Calculated properties

titanium silicocarbide [P6_3/mmc], Ag diffusing by the vacancy mechanism, substitutional on the Si site, paired with V_Si
functional: PBEsol on r2SCAN geometries
remark: the same calculation in r2SCAN missed its lab check
Q at fixed vacancy concentration: 0.72 eV

elementary step RuCl2(CO)3* → RuCl(CO)3* + Cl* on Al-covered Ru(0001) with 13.8 preadsorbed Al atoms per nm², in-plane cell area 1.02 nm²
functional: harmonic transition-state theory on r2SCAN+rVV10//rev-vdW-DF2
remark: the same calculation in rev-vdW-DF2 missed its lab check on clean surfaces' barriers; an adsorbed state may be short-lived; it may split as it lands; may be too fast, as any rise to the separated fragments isn't counted
log₁₀ of the forward rate constant k_f (s⁻¹) at 200 °C: 11.8
log₁₀ of the forward rate constant k_f (s⁻¹) at 300 °C: 12.0
log₁₀ of the forward rate constant k_f (s⁻¹) at 400 °C: 12.1

bond-breaking step that turns adsorbed AlHF2 into adsorbed AlHF plus fluorine adatom on Al/Ru-terminated RuAl(110)
functional: harmonic transition-state theory on r2SCAN+rVV10//rev-vdW-DF2
remark: the same calculation in rev-vdW-DF2 missed its lab check on barriers; the slab's lower magnetic state isn't used
log₁₀ of the forward rate constant k_f (s⁻¹) at 200 °C: 8.1
log₁₀ of the forward rate constant k_f (s⁻¹) at 300 °C: 9.2
log₁₀ of the forward rate constant k_f (s⁻¹) at 400 °C: 9.9
log10 of the reverse rate constant in s⁻¹ at 300 °C, per site at unit coverages: 13.1
log10 γ at 300 °C, γ = reaction probability per gas-surface collision: 0.0

OsAl [Pm-3m], Y diffusing by the vacancy mechanism, substitutional on the Al site, paired with V_Al
functional: PBEsol on r2SCAN geometries
remark: not checked against measurements; an upper bound; activation energies built on it missed their lab check
barrier to long-range 3D migration: 4.33 eV
energy of the highest solute–vacancy exchange transition state above the lowest-energy solute–vacancy pair: 3.26 eV